DFT results

When the reaction CH3CH2OH* → CH2CH2OH* + H* on Ru(0001) precovered with 4.9 C2H5 per nm² (1.02 nm² cell) is calculated with RPBE//rev-vdW-DF2 (remark: the layer has a lower arrangement that the search missed; the search may have missed a lower arrangement of the layer), the E$_{a}$ of the reverse step, with the products adsorbed apart as the reference is 0.78 eV, the transition-state energy referenced to the vapor-phase reactant is 1.90 eV and the change in transition-state energy from the clean surface, with both energies relative to the gas is 1.06 eV.